Calculated properties

compound	symmetry	case	functional	remark	result
PbSnSSe	No. 38	at 2 gigapascals	PBEsol	-	calculated band gap 0.41 eV
GaAlO₃	No. 146	(0001) biaxial strain, ε_∥ = +3%, ε_⊥ = 0	PBEsol	-	hole eff. mass (directional harmonic avg.) 1.608 m_e; E(ε) − E(0) 26.52 meV atom⁻¹; average in-plane normal stress (+ tensile, − compressive) 14.23 GPa
cubic hafnium(IV) oxide	-	-	MS2	-	hole eff. mass (directional harmonic avg.) 0.704 m_e
wurtzite gallium(III) antimonide	No. 186	-	MACE-MPA-0 (machine-learned potential)	-	average volume per atom 29.7 Å3/atom
Mg₃SeTe₂	No. 44	+1.5% isotropic strain within the (010) plane	PBEsol	without LO-TO splitting	top zone-centre optical mode 276 cm-1
Sc₂O₃ (scandium sesquioxide)	No. 12	-	MACE-MPA-0 (machine-learned potential)	-	maximum zone-centre phonon frequency ω_max of the modelled cell 622.0 cm-1
CdInAlO4	R3m	-	PBE	-	lattice parameter a 3.362 Å; cell parameter along the c axis 27.27 Å; crystallographic density D_x 5.940 g/cm3; average nearest-neighbor distance 2.018 Å; shortest Al nearest-neighbour distance 1.857 Å; longest Al–neighbour distance in the first coordination sphere 1.942 Å
SrNiOTe	No. 63	-	PBEsol	-	average volume per atom 20.6 Å3/atom